monoclinic Ca2ZrBiO6 [No. 14], on the lattice of Sr2ZrBiO6; DFT (PBEsol); theoretical band gap: 0.00 eV